Compound, Space group, Case, Theory, Result, lab value
(100) LaPdSn2 surface, #63, film thickness 4.5 Å, HSE, calculated band gap 0.00 eV, -
(100) Ru4Rh5 surface, #139, film thickness 8.0 Å, HSE, density of states within about 0.2 eV of the Fermi level 0.766 states/eV per atom, -
UO3, #19, -, GGA-PBEsol, formation energy -3.00 eV per atom, UO3 (phase not stated): formation enthalpy -302 kcal/mol (298 K)
Cs2MoOBr5, #107, -, r²SCAN+rVV10, largest spin moment on one atom 0.474 μB, -